| crystal | system | method | remark | result |
|---|---|---|---|---|
| Si(100)-(2×1) passivated with one F per dimer atom (two per dimer) | etch step F2(g) → F (on a further Si and a further Si) + F (on a further Si), with the surface's Si-Si parted (the first reaction of F2 near the Ge-Si back bond of (*Si)GeF3; once the site has reacted with 2 F2; Ge in place of the reacting Si atom), 1.18 nm^2 surface supercell | HSE06-D3(BJ)//r2SCAN+rVV10 | r2SCAN+rVV10 missed its lab check on barriers; another bond may react more easily; the saddle may be that of another motion | forward activation barrier starting from the adsorbed reactant 0.10 eV; transition-state energy vs. reactants at infinite separation 0.05 eV; activation energy of the reverse reaction 5.42 eV; maximum energy climb along the reaction path, from any state to a later one 0.10 eV |
| otherwise H-saturated Si(001)(2×1) | reaction SiHCl3(g) → SiHCl2* + Cl* (dissociative adsorption) at the two atoms of one dimer (bare Ge and bare Ge), periodic surface cell, 2.36 nm² | r2SCAN+rVV10 | this method missed its lab check on barriers | surface reaction barrier from the adsorbed reactant, E_act 0.36 eV; saddle-point energy relative to the separated reactants -0.04 eV; activation energy of the reverse reaction 1.67 eV; overall barrier height, largest energy difference between any state and a later, higher one 0.36 eV |